{"compound": "ZrGa2-type TiAl2", "system": "(010) slab, 12.2 Å film", "method": "PBEsol", "work function [eV]": 4.28}
{"compound": "CoPt intermetallic", "space_group": "C2/m, #12", "system": "(001) slab, 17.7 Å film", "method": "PBEsol", "work function [eV]": 5.32}
{"compound": "NiAl intermetallic", "system": "(110)-oriented film, about 8 Å thick, with Ga for the outermost Al", "method": "PBE", "work function [eV]": 4.74}
{"compound": "Cs2Ni3Se4 (cesium nickel selenide)", "space_group": "Fmmm, #69", "system": "(110) slab, 10.8 Å film", "method": "PBE", "work function [eV]": 3.58}